Simulation summary

Task: estimate the a collision-limit estimate on ωB97M(2)//PBE0-D3(BJ) result for the gas-phase reaction GeMe2(NMe2)2 → GeMe2(NMe2) + NMe2 (remark: not checked against measurements).
Answer: common logarithm of an upper bound on the high-pressure-limit rate constant in s⁻¹ at 200 °C -14.6, common logarithm of an upper bound on the high-pressure-limit rate constant in s⁻¹ at 300 °C -8.5 and common logarithm of an upper bound on the high-pressure-limit rate constant in s⁻¹ at 400 °C -4.3

Task: estimate the a collision-limit estimate on r2SCAN-D4//PBE0-D3(BJ) result for the gas-phase reaction PtF → Pt + F (remark: not checked against measurements; spin-orbit coupling is treated only roughly; a ground state's spin is unsure; the program warned about an electronic state).
Answer: common logarithm of an upper bound on the high-pressure-limit rate constant in s⁻¹ at 200 °C -18.7, common logarithm of an upper bound on the high-pressure-limit rate constant in s⁻¹ at 300 °C -12.8 and common logarithm of an upper bound on the high-pressure-limit rate constant in s⁻¹ at 400 °C -8.6

Task: estimate the a collision-limit estimate on PBE0-D3(BJ) result for the gas-phase reaction Ir(hfac)(CO)2 → Ir(CO)2 + hfac (hfac: hexafluoroacetylacetonato) (remark: not checked against measurements; spin-orbit coupling is treated only roughly).
Answer: common logarithm of an upper bound on the high-pressure-limit rate constant in s⁻¹ at 200 °C -28.8, common logarithm of an upper bound on the high-pressure-limit rate constant in s⁻¹ at 300 °C -20.1 and common logarithm of an upper bound on the high-pressure-limit rate constant in s⁻¹ at 400 °C -14.1

Q: What does a collision-limit estimate on ωB97M-V//PBE0-D3(BJ) give for the gas-phase reaction IrI → Ir + I (remark: not checked against measurements; spin-orbit coupling is treated only roughly)?
A: The common logarithm of an upper bound on the high-pressure-limit rate constant in s⁻¹ at 200 °C is -12.0, the common logarithm of an upper bound on the high-pressure-limit rate constant in s⁻¹ at 300 °C is -7.3 and the common logarithm of an upper bound on the high-pressure-limit rate constant in s⁻¹ at 400 °C is -4.0.

Q: What does a collision-limit estimate on PBE0-D3(BJ) give for the gas-phase reaction Y(SMe)3 → Y(SMe)2 + SMe (remark: not checked against measurements)?
A: The common logarithm of an upper bound on the high-pressure-limit rate constant in s⁻¹ at 200 °C is -21.5, the common logarithm of an upper bound on the high-pressure-limit rate constant in s⁻¹ at 300 °C is -14.3 and the common logarithm of an upper bound on the high-pressure-limit rate constant in s⁻¹ at 400 °C is -9.3.

Q: What does a collision-limit estimate on ωB97M(2)//PBE0-D3(BJ) give for the gas-phase reaction Al(dmae)3 → Al(dmae)2 + dmae (dmae: 2-dimethylaminoethoxo) (remark: not checked against measurements)?
A: The common logarithm of an upper bound on the high-pressure-limit rate constant in s⁻¹ at 200 °C is -36.0, the common logarithm of an upper bound on the high-pressure-limit rate constant in s⁻¹ at 300 °C is -26.0 and the common logarithm of an upper bound on the high-pressure-limit rate constant in s⁻¹ at 400 °C is -19.0.

Task: estimate the a collision-limit estimate on r2SCAN-D4//PBE0-D3(BJ) result for the gas-phase reaction GaCl2(NEt2) → GaCl2 + NEt2 (remark: not checked against measurements).
Answer: common logarithm of an upper bound on the high-pressure-limit rate constant in s⁻¹ at 200 °C -11.0, common logarithm of an upper bound on the high-pressure-limit rate constant in s⁻¹ at 300 °C -5.7 and common logarithm of an upper bound on the high-pressure-limit rate constant in s⁻¹ at 400 °C -1.9

Q: What does a collision-limit estimate on PBE0-D3(BJ) give for the gas-phase reaction AlMe2(NEtMe) → AlMe(NEtMe) + Me (remark: not checked against measurements)?
A: The common logarithm of an upper bound on the high-pressure-limit rate constant in s⁻¹ at 200 °C is -18.9, the common logarithm of an upper bound on the high-pressure-limit rate constant in s⁻¹ at 300 °C is -12.4 and the common logarithm of an upper bound on the high-pressure-limit rate constant in s⁻¹ at 400 °C is -7.9.

Q: What does a collision-limit estimate on r2SCAN-D4//PBE0-D3(BJ) give for the gas-phase reaction Si(NHtBu)(NMe2)3 → Si(NMe2)3 + NHtBu (remark: not checked against measurements)?
A: The common logarithm of an upper bound on the high-pressure-limit rate constant in s⁻¹ at 200 °C is -22.5, the common logarithm of an upper bound on the high-pressure-limit rate constant in s⁻¹ at 300 °C is -14.8 and the common logarithm of an upper bound on the high-pressure-limit rate constant in s⁻¹ at 400 °C is -9.5.

Q: What does a collision-limit estimate on r2SCAN-D4//PBE0-D3(BJ) give for the gas-phase reaction Ge(dmp)2 → Ge(dmp) + dmp (dmp: 3-dimethylaminopropyl) (remark: not checked against measurements)?
A: The common logarithm of an upper bound on the high-pressure-limit rate constant in s⁻¹ at 200 °C is -6.3, the common logarithm of an upper bound on the high-pressure-limit rate constant in s⁻¹ at 300 °C is -1.4 and the common logarithm of an upper bound on the high-pressure-limit rate constant in s⁻¹ at 400 °C is 2.1.

Q: What does a collision-limit estimate on ωB97M-V//PBE0-D3(BJ) give for the gas-phase reaction SnCl4(py) → SnCl4 + pyridine (py: pyridine) (remark: not checked against measurements)?
A: The common logarithm of an upper bound on the high-pressure-limit rate constant in s⁻¹ at 200 °C is 10.9, the common logarithm of an upper bound on the high-pressure-limit rate constant in s⁻¹ at 300 °C is 12.1 and the common logarithm of an upper bound on the high-pressure-limit rate constant in s⁻¹ at 400 °C is 13.0.

Q: What does a collision-limit estimate on CCSD(T)//PBE0-D3(BJ) give for the gas-phase reaction YCp3 → YCp2 + Cp (remark: not checked against measurements; the program warned about an electronic state)?
A: The common logarithm of an upper bound on the high-pressure-limit rate constant in s⁻¹ at 200 °C is -23.4, the common logarithm of an upper bound on the high-pressure-limit rate constant in s⁻¹ at 300 °C is -15.6 and the common logarithm of an upper bound on the high-pressure-limit rate constant in s⁻¹ at 400 °C is -10.2.

Task: estimate the a collision-limit estimate on CCSD(T)//PBE0-D3(BJ) result for the gas-phase reaction ZnCl2(OH2) → ZnCl2 + H2O (remark: not checked against measurements).
Answer: common logarithm of an upper bound on the high-pressure-limit rate constant in s⁻¹ at 200 °C 9.1, common logarithm of an upper bound on the high-pressure-limit rate constant in s⁻¹ at 300 °C 10.2 and common logarithm of an upper bound on the high-pressure-limit rate constant in s⁻¹ at 400 °C 10.9

Q: What does a collision-limit estimate on CCSD(T)//PBE0-D3(BJ) give for the gas-phase reaction InCl3(NCMe) → InCl3 + MeCN (NCMe: acetonitrile) (remark: not checked against measurements)?
A: The common logarithm of an upper bound on the high-pressure-limit rate constant in s⁻¹ at 200 °C is 7.1, the common logarithm of an upper bound on the high-pressure-limit rate constant in s⁻¹ at 300 °C is 8.8 and the common logarithm of an upper bound on the high-pressure-limit rate constant in s⁻¹ at 400 °C is 10.0.

Q: What does a collision-limit estimate on r2SCAN-D4//PBE0-D3(BJ) give for the gas-phase reaction CoCp(CO)(NCMe) → CoCp(NCMe) + CO (NCMe: acetonitrile) (remark: not checked against measurements; a ground state's spin is unsure)?
A: The common logarithm of an upper bound on the high-pressure-limit rate constant in s⁻¹ at 200 °C is -0.1, the common logarithm of an upper bound on the high-pressure-limit rate constant in s⁻¹ at 300 °C is 3.1 and the common logarithm of an upper bound on the high-pressure-limit rate constant in s⁻¹ at 400 °C is 5.4.

Task: estimate the a collision-limit estimate on r2SCAN-D4//PBE0-D3(BJ) result for the gas-phase reaction SiH3(OSiH3) → SiH3 + OSiH3 (remark: not checked against measurements).
Answer: common logarithm of an upper bound on the high-pressure-limit rate constant in s⁻¹ at 200 °C -36.9, common logarithm of an upper bound on the high-pressure-limit rate constant in s⁻¹ at 300 °C -27.2 and common logarithm of an upper bound on the high-pressure-limit rate constant in s⁻¹ at 400 °C -20.4